gas-phase ligand exchange Pt(CH3)2(cod) + SiH3N(CH3)2 → Pt(N(CH3)2)(CH3)(cod) + SiH3CH3, cod: 1,5-cyclooctadiene
functional: PW6B95-D3(BJ)//ωB97X-D3(BJ)
remark: not checked against measurements
H(TS) − H(separated reactants) at 298 K on the singlet (S = 0) surface: 144.0 kJ mol⁻¹

gas-phase reaction Zr(NH$_{2}$)Cl$_{3}$ + NH$_{3}$ → Zr(NH$_{2}$)$_{2}$Cl$_{2}$ + HCl
functional: PBE0-D3(BJ)//ωB97X-D3(BJ)
remark: the same calculation in ωB97M-V missed its lab check on activation energies; the saddle lies below the separated products; a lower saddle may exist
H(TS) − H(separated reactants) at 298 K on the singlet (S = 0) surface: 76.8 kJ mol⁻¹

gas-phase protolysis Cu(iPr-amd) + (CH3)3CNH2 → Cu((CH3)3CNH) + HiPr-amd, HiPr-amd: N,N'-diisopropylacetamidine, iPr-amd: N,N'-diisopropylacetamidinate
functional: PW6B95-D3(BJ)//ωB97X-D3(BJ)
remark: the same calculation in ωB97M-V missed its lab check on activation energies; the saddle lies below the separated products
H(TS) − H(separated reactants) at 298 K on the singlet (S = 0) surface: -77.6 kJ mol⁻¹

gas-phase reaction BCl(NH$_{2}$)$_{2}$ + NH$_{3}$ → B(NH$_{2}$)$_{3}$ + HCl
functional: PBE0-D3(BJ)//ωB97X-D3(BJ)
remark: the same calculation in ωB97M-V missed its lab check on activation energies
H(TS) − H(separated reactants) at 298 K on the singlet (S = 0) surface: 35.1 kJ mol⁻¹

gas-phase abstraction reaction of H atoms with Al(C$_{2}$H$_{5}$)$_{3}$ to give Al(C$_{2}$H$_{4}$)(C$_{2}$H$_{5}$)$_{2}$ and H$_{2}$
functional: ωB97M-V//ωB97X-D3(BJ)
remark: this method missed its lab check on activation energies
298 K activation enthalpy for the doublet channel measured from the separated-reactant asymptote: 6.7 kJ mol⁻¹

gas-phase ligand exchange Rh(hfac)(CO)2 + SiH2Cl2 → RhCl(CO)2 + SiH2ClOC(CF3)(CHC(CF3)(O)), hfac: hexafluoroacetylacetonate
functional: r2SCAN-D4//ωB97X-D3(BJ)
remark: not checked against measurements; the saddle lies below the separated products; a lower saddle may exist
H(TS) − H(separated reactants) at 298 K on the singlet (S = 0) surface: 92.2 kJ mol⁻¹

gas-phase reaction InF$_{3}$ + CH$_{3}$SH → In(CH$_{3}$S)F$_{2}$ + HF
functional: PBE0-D3(BJ)//ωB97X-D3(BJ)
remark: the same calculation in ωB97M-V missed its lab check on activation energies; the saddle lies below the separated products
H(TS) − H(separated reactants) at 298 K on the singlet (S = 0) surface: -77.9 kJ mol⁻¹

gas-phase abstraction Al(N(CH$_{3}$)$_{2}$)3 + O → Al(CH$_{3}$NCH$_{2}$)(N(CH$_{3}$)$_{2}$)2 + OH
functional: PW6B95-D3(BJ)//ωB97X-D3(BJ)
remark: the same calculation in ωB97M-V missed its lab check on activation energies; the saddle lies below the separated products
ΔH‡ (298 K, triplet path, vs. separated reactants): -196.6 kJ mol⁻¹

gas-phase reaction B(CH$_{3}$)$_{2}$(OH) + H$_{2}$O → B(CH$_{3}$)(OH)$_{2}$ + CH$_{4}$
functional: PW6B95-D3(BJ)//ωB97X-D3(BJ)
remark: the same calculation in ωB97M-V missed its lab check on activation energies
H(TS) − H(separated reactants) at 298 K on the singlet (S = 0) surface: 121.1 kJ mol⁻¹

the gas-phase ligand exchange WH2Cp2 + Al(C2H5)3 → WH(C2H5)Cp2 + AlH(C2H5)2
functional: PW6B95-D3(BJ)//ωB97X-D3(BJ)
remark: not checked against measurements
H(TS) − H(separated reactants) at 298 K on the singlet (S = 0) surface: 127.1 kJ mol⁻¹

gas-phase reaction Cu(C5H7O2)2 + O → Cu(CH$_{3}$C(O)CHC(CH$_{2}$)O)(C5H7O2) + OH, acac: acetylacetonate
functional: PW6B95-D3(BJ)//ωB97X-D3(BJ)
remark: the same calculation in ωB97M-V missed its lab check on activation energies
298 K activation enthalpy for the doublet channel measured from the separated-reactant asymptote: 88.8 kJ mol⁻¹

the gas-phase ligand exchange TiH3F + SiH4 → TiH4 + SiH3F
functional: PBE0-D3(BJ)//ωB97X-D3(BJ)
remark: not checked against measurements; the saddle lies below the separated products
H(TS) − H(separated reactants) at 298 K on the singlet (S = 0) surface: 89.4 kJ mol⁻¹

the gas-phase oxidative addition Mo(EtCp)2 + CH4 → MoH(EtCp)2(CH3)
functional: ωB97M-V//ωB97X-D3(BJ)
remark: this method missed its lab check on activation energies
ΔH‡ (298 K, triplet path, vs. separated reactants): 169.4 kJ mol⁻¹

gas-phase reaction ZrCl$_{4}$ + HBr → ZrBrCl$_{3}$ + HCl
functional: PW6B95-D3(BJ)//ωB97X-D3(BJ)
remark: the same calculation in ωB97M-V missed its lab check on activation energies
H(TS) − H(separated reactants) at 298 K on the singlet (S = 0) surface: 20.5 kJ mol⁻¹

gas-phase ligand-exchange reaction MoH$_{3}$Cl$_{2}$ + SiH$_{4}$ → MoH$_{4}$Cl + SiH$_{3}$Cl
functional: r2SCAN-D4//ωB97X-D3(BJ)
remark: not checked against measurements; the saddle lies below the separated products; a lower saddle may exist
298 K activation enthalpy for the doublet channel measured from the separated-reactant asymptote: 62.4 kJ mol⁻¹

gas-phase silylation Co(tmeda)Cl2 + SiHCl3 → Co(SiCl3)(tmeda)Cl + HCl, tmeda: tetramethylethylenediamine
functional: PW6B95-D3(BJ)//ωB97X-D3(BJ)
remark: not checked against measurements
enthalpic barrier on the quartet potential energy surface at 298 K with respect to infinitely separated reactants: 142.4 kJ mol⁻¹

gas-phase reaction Ga(CH$_{3}$)F$_{2}$ + HF → GaF$_{3}$ + CH$_{4}$
functional: ωB97M-V//ωB97X-D3(BJ)
remark: this method missed its lab check on activation energies
H(TS) − H(separated reactants) at 298 K on the singlet (S = 0) surface: 47.3 kJ mol⁻¹

gas-phase protolysis Nb((CH3)3CN)(N(CH3)2)3 + (CH3)3CNH2 → Nb((CH3)3CNH)((CH3)3CN)(N(CH3)2)2 + HN(CH3)2
functional: PBE0-D3(BJ)//ωB97X-D3(BJ)
remark: the same calculation in ωB97M-V missed its lab check on activation energies
H(TS) − H(separated reactants) at 298 K on the singlet (S = 0) surface: 9.9 kJ mol⁻¹

gas-phase silyl group transfer between Al(CH$_{3}$)$_{2}$Cl and Si$_{2}$Cl$_{6}$ producing Al(SiCl$_{3}$)(CH$_{3}$)$_{2}$ and SiCl$_{4}$
functional: PW6B95-D3(BJ)//ωB97X-D3(BJ)
remark: not checked against measurements
H(TS) − H(separated reactants) at 298 K on the singlet (S = 0) surface: 122.0 kJ mol⁻¹

gas-phase ligand exchange Cu(iPr-amd) + SiH2Cl2 → CuH + SiHCl2N(C(CH3)(NCH(CH3)2))(CH(CH3)2), iPr-amd: N,N'-diisopropylacetamidinate
functional: ωB97M-V//ωB97X-D3(BJ)
remark: not checked against measurements
H(TS) − H(separated reactants) at 298 K on the singlet (S = 0) surface: -5.8 kJ mol⁻¹

gas-phase ligand exchange Ir(Me-amd)(CO)2 + SiH2Cl2 → IrCl(CO)2 + SiH2ClN(C(CH3)(NCH3))(CH3), Me-amd: N,N'-dimethylacetamidinate
functional: ωB97M-V//ωB97X-D3(BJ)
remark: not checked against measurements; the saddle lies below the separated products
H(TS) − H(separated reactants) at 298 K on the singlet (S = 0) surface: 34.5 kJ mol⁻¹

abstraction reaction SiH(CH$_{3}$)$_{3}$ + NH$_{2}$ → Si(CH$_{3}$)$_{3}$ + NH$_{3}$ in the gas phase
functional: PW6B95-D3(BJ)//ωB97X-D3(BJ)
remark: the same calculation in ωB97M-V missed its lab check on activation energies
298 K activation enthalpy for the doublet channel measured from the separated-reactant asymptote: 8.1 kJ mol⁻¹

gas-phase abstraction Rh(EtCp)(cod) + H → Rh(cyclo[CH2CH2CHCHCH2CHCHCH])(EtCp) + H2, cod: 1,5-cyclooctadiene
functional: r2SCAN-D4//ωB97X-D3(BJ)
remark: the same calculation in ωB97M-V missed its lab check on activation energies
298 K activation enthalpy for the doublet channel measured from the separated-reactant asymptote: -19.4 kJ mol⁻¹

the gas-phase ligand exchange Sn(C2H5)Cl3 + Zn(C2H5)2 → Sn(C2H5)2Cl2 + Zn(C2H5)Cl
functional: PBE0-D3(BJ)//ωB97X-D3(BJ)
remark: not checked against measurements
H(TS) − H(separated reactants) at 298 K on the singlet (S = 0) surface: 16.6 kJ mol⁻¹

the gas-phase protolysis MoF5 + HCOOH → Mo(HCOO)F4 + HF
functional: PBE0-D3(BJ)//ωB97X-D3(BJ)
remark: the same calculation in ωB97M-V missed its lab check on activation energies; a lower saddle may exist
298 K activation enthalpy for the doublet channel measured from the separated-reactant asymptote: -5.9 kJ mol⁻¹

the gas-phase ligand exchange In(C2H5)F2 + Zn(C2H5)2 → In(C2H5)2F + Zn(C2H5)F
functional: PBE0-D3(BJ)//ωB97X-D3(BJ)
remark: not checked against measurements; the saddle lies below the separated products
H(TS) − H(separated reactants) at 298 K on the singlet (S = 0) surface: -44.9 kJ mol⁻¹

the gas-phase protolysis WOCl4 + HBr → WOBrCl3 + HCl
functional: ωB97M-V//ωB97X-D3(BJ)
remark: this method missed its lab check on activation energies
H(TS) − H(separated reactants) at 298 K on the singlet (S = 0) surface: 40.8 kJ mol⁻¹

gas-phase reaction Ni(acac)2 + NH$_{2}$ → Ni(CH$_{3}$C(O)CHC(CH$_{2}$)O)(acac) + NH$_{3}$, acac: acetylacetonate
functional: PBE0-D3(BJ)//ωB97X-D3(BJ)
remark: the same calculation in ωB97M-V missed its lab check on activation energies; a ground state's spin is unsure
enthalpic barrier on the quartet potential energy surface at 298 K with respect to infinitely separated reactants: 9.5 kJ mol⁻¹

the gas-phase silylation WH2Cp2 + Si2Cl6 → WH(SiCl3)Cp2 + SiHCl3
functional: PBE0-D3(BJ)//ωB97X-D3(BJ)
remark: not checked against measurements; part of the path wasn't followed, so the barrier may be higher
H(TS) − H(separated reactants) at 298 K on the singlet (S = 0) surface: 60.3 kJ mol⁻¹

gas-phase reaction NiCp2 + H2O → NiCp(OH) + CpH
functional: CCSD(T)//PBE0-D3(BJ)
remark: not checked against measurements; the program warned about an electronic state; the barrier from the reactants' complex may be much higher
ΔH^‡ at 298 K for one step, referenced to isolated reactants: 127.8 kJ mol⁻¹

the gas-phase protolysis TaH3Cp2 + PH3 → TaH3(PH2)Cp + CpH
functional: ωB97M-V//ωB97X-D3(BJ)
remark: this method missed its lab check on activation energies
H(TS) − H(separated reactants) at 298 K on the singlet (S = 0) surface: 240.3 kJ mol⁻¹

the gas-phase protolysis SiH3N(CH3)2 + CH3CH2OH → SiH3OCH2CH3 + HN(CH3)2
functional: CCSD(T)//ωB97X-D3(BJ)
remark: the same calculation in ωB97M-V missed its lab check on activation energies
H(TS) − H(separated reactants) at 298 K on the singlet (S = 0) surface: 54.0 kJ mol⁻¹